{"formula": "am-InGaZnO4", "case": "O atom (bonded to 2 In and 2 Zn; 3.19 Å from the defect) at an O vacancy holding one H (charge -1; as H on metal; the missing O was bonded to 2 In and 2 Zn; nearest metals In at 2.0 Å, Zn at 2.0 Å, In at 2.5 Å, Zn at 2.8 Å and Ga at 3.6 Å)", "xc": "DFT-r2SCAN", "remark": "not checked against measurements; a learned potential made the glass; it may ionize in a larger cell; metals trap two of the electrons, and in HSE06 such forms are almost never as stable as charge +1; without the cell's charged background, about 0.2 eV higher per unit of positive charge; with the core hole its sign may differ", "initial-state O 1s core-level binding energy shift relative to the O average in the defect-free film [eV]": -0.24, "initial-state O 1s core-level shift (CLS) from the same atom's binding energy in the pristine structure [eV]": 0.14}